Calculated properties

When Ti2RuSi2 (Immm) (+0.8% biaxial strain in the (001) plane) is calculated with GGA-PBEsol (remark: without LO-TO splitting), the top optical phonon is 493 cm-1.

When AlGa3N2As2 (P3m1) is calculated with HSE (remark: without LO-TO splitting), the top optical phonon is 655 cm-1.